Computed values

reaction Hf(HN(CH3)2)(N(CH3)2)2CpN* → Hf(N(CH3)2)2CpN* + HN(CH3)2* on Hf/N-terminated HfN(100) by optB88-vdW//rev-vdW-DF2 (remark: this method puts whole depositions too far uphill) -> reaction energy (each species adsorbed separately) -0.37 eV